First-principles data

crystal & symmetry & functional & lowest ω$_{opt}$(Γ) (< 0 if imaginary) [cm-1] \\
\hline
monoclinic PtAgCu$_2$ & P2/m & EAM (force field) & 64.72 \\
Hf3TaC4 & R-3m & PET-OMat-S (machine-learned potential) & 90.27 \\